DFT results

crystal & symmetry & method & calculated energy gap [eV] \\
\hline
MgRuP & P-62m, no. 189 & r2SCAN meta-GGA & 0.00 \\
Cs2Ag2US4 & C2/m, no. 12 & r2SCAN+rVV10 & 0.66 \\